Calculated properties

- hydrogenated amorphous SiC with 42 atomic percent hydrogen (simulated as Si40C44H60), reaction Si-Si + CH3OH → Si-OCH3 + H-Si of one molecule with one Si-Si bond, IS with molecule adjacent, typical 2.47 Å Si–Si bond with attacked Si (3 C, 1 Si) and leaving Si (3 C, 1 Si, angles to the bond 94°, 119°, 126°): r2SCAN+rVV10 (remark: the glass is a bond-switching model) q_Bader(attacked Si) 1.95 e, q_Bader(leaving Si) 2.06 e, atoms-in-molecules (AIM) net charge of the molecule's oxygen -1.21 e, atoms-in-molecules (AIM) net charge of the transferred hydrogen 0.61 e